- ordered Pt3Sb0.5As0.5 (#129), 2 + 2 superlattice: PBE formation energy -0.11 eV per atom
- Mn2S2TeSe (#10), 2 + 2 superlattice: rev-vdW-DF2 volume 19.9 Å³ per atom
- ZrHfCN (#12), 1 + 1 superlattice: WC formation energy -1.65 eV per atom
- As2FeGaO6 (R3m): MACE-MPA-0 (machine-learned potential) (remark: not the ground state) highest zone-centre vibration of the computed cell 713.1 cm⁻¹
- CoIrNi2Cu4 intermetallic (#6), 1 + 1 superlattice: PET-OMat-S (machine-learned potential) formation energy 0.05 eV per atom
- HfNbZrCN2 (#123), 1 + 1 superlattice: rSCAN density of states within about 0.4 eV of the Fermi level 0.325 states/eV per atom
- TiZrGe (Cmcm): LDA (VWN) density of states within about 0.4 eV of the Fermi level 1.157 states/eV per atom
- HfSeTe, ultrathin sheet, two layers, parallel, Te over Te: LDA density of states within about 0.2 eV of the Fermi level 0.235 states/eV per atom
- LiCuF2 (P63/mmc): PBE mean electron effective mass 0.87 electron masses
- LiKClI (#160): PBEsol0 calculated band gap 5.25 eV
- BiSbSTe2, ultrathin sheet, two layers, parallel, Te over S: PET-OMAD-S+D3(BJ) (machine-learned potential) binding energy of the two layers 0.673 J/m²
- LiSbSe2 (#59): revTPSS volume 22.8 Å³ per atom